formula & system & method & remark & mean initial-state O 1s binding-energy shift (relative to the same atoms without the defect) [eV] \\
\hline
amorphous indium-zinc oxide (1:1 In:Zn) & 13 non-hydroxyl O atoms (those within 4 Å of the defect) at interstitial H (charge -1; as a hydroxyl; nearest metals In at 2.3 Å, In at 2.7 Å, Zn at 2.8 Å, In at 2.8 Å and Zn at 3.0 Å) & r²SCAN & not checked against measurements; a learned potential made the glass; it may ionize in a larger cell; metals trap two of the electrons, and in HSE06 such forms are almost never as stable as charge +1; includes a lasting rearrangement of the glass; without the cell's charged background, about 0.2 eV higher per unit of positive charge & 0.01 \\